Calculated properties

Ba4Ga2O (space group P21/m, No. 11), neutral Ga-site vacancy (VGa) (6-fold site), 28 atoms/cell
functional: r²SCAN
mean outward shift of the defect site's first shell of neighbours: 0.223 Å
largest shift of a host atom: 0.234 Å

IrCoNi2Al4 (space group R-3m, No. 166), neutral antisite Ni on the Ir sublattice (NiIr), 32 atoms/cell
functional: r²SCAN
remark: doubtful: the result may have an error that comes from the set-up or the analysis
mean outward shift of the defect site's first shell of neighbours: -0.025 Å

Na2MgAlF7 (space group Imma, No. 74), neutral F-site vacancy (VF) (next to 1 Al and 1 Mg), 44 atoms/cell
functional: HSE
mean outward shift of the defect site's first shell of neighbours: -0.060 Å
largest shift of a host atom: 0.174 Å

Ta3Mo (space group Fm-3m, No. 225), neutral Ta-site vacancy (VTa) (next to 8 Ta), 32 atoms/cell
functional: r²SCAN
mean outward shift of the defect site's first shell of neighbours: -0.098 Å
largest shift of a host atom: 0.098 Å

TaSnSSe3 (space group P3m1, No. 156), neutral antisite Sn on the S sublattice (SnS), 24 atoms/cell
functional: r²SCAN+D3(BJ)
mean outward shift of the defect site's first shell of neighbours: 0.349 Å
largest shift of a host atom: 0.426 Å

Al2S2Se (space group I41md, No. 109), neutral Al-site vacancy (VAl), 40 atoms/cell
functional: HSE
mean outward shift of the defect site's first shell of neighbours: -0.402 Å
largest shift of a host atom: 1.061 Å

LaAu5Ga2Sn (space group P4/mmm, No. 123), neutral Sn-site vacancy (VSn), 36 atoms/cell
functional: r²SCAN
mean outward shift of the defect site's first shell of neighbours: -0.114 Å
largest shift of a host atom: 0.162 Å

HfZr5NbN7 (space group R3m, No. 160), neutral Zr-site vacancy (VZr) (site 1 of 5), 42 atoms/cell
functional: r²SCAN
mean outward shift of the defect site's first shell of neighbours: 0.070 Å
largest shift of a host atom: 0.193 Å

Mg2MnNi3 (space group P63/mmc, No. 194), neutral antisite Mn on the Ni sublattice (MnNi), 36 atoms/cell
functional: r²SCAN
mean outward shift of the defect site's first shell of neighbours: 0.038 Å
largest shift of a host atom: 0.126 Å

Pd9ZnBi2 (space group P4/mmm, No. 123), neutral antisite Pd on the Bi sublattice (PdBi), 24 atoms/cell
functional: r²SCAN
mean outward shift of the defect site's first shell of neighbours: -0.038 Å
largest shift of a host atom: 0.107 Å

HfTi3VN5 (space group Cm, No. 8), neutral Ti-site vacancy (v_Ti) (site 2 of 3), 30 atoms/cell
functional: r²SCAN
mean outward shift of the defect site's first shell of neighbours: 0.083 Å
largest shift of a host atom: 0.134 Å

NbTi5C6 (space group P2/m, No. 10), neutral C-site vacancy (VC) (site 1 of 4), 24 atoms/cell
functional: r²SCAN
mean outward shift of the defect site's first shell of neighbours: 0.083 Å
largest shift of a host atom: 0.085 Å